formula; symmetry; system; method; result
Co3Ni2AuTe2; P3m1; -; DFT-r2SCAN; mean atomic volume 17.8 Å^3/atom
Be2Ge2SbAs3; No. 5; (110)-oriented surface; DFT-r2SCAN; surface energy γ 0.84 J m-2
LiZn4AuSi4F30; P-1; (120) surface; DFT-r2SCAN; "semilocal ionisation potential IP = E_vac − EV 10.55 eV; electron affinity Eea calculated with a semilocal XC functional 8.41 eV"
LiPtRhO4; No. 11; -; evGW0; calculated band gap 2.14 eV
Hf3Hg4B4; P-3m1; -; DFT-r2SCAN; calculated band gap 0.00 eV
Al2(CO3)3; P63/m; -; DD-RSH-CAM; calculated band gap 11.11 eV
BeSnAs2; No. 33; (110)-oriented surface; DFT-r2SCAN; surface energy γ 0.74 J m-2
Na2Li2Mg2Sn6B9N9Se16; P-6m2; -; HSEsol; calculated band gap 1.26 eV